We ran WC on Ir₂ZrHfCa (I4̄m2) (remark: doubtful: it includes the strain energy of another functional's geometry) and found that its enthalpy of mixing ΔH_mix from the I4/mmm end members CaHf₂Ir₂ and CaZr₂Ir₂ is 0.102 meV per atom.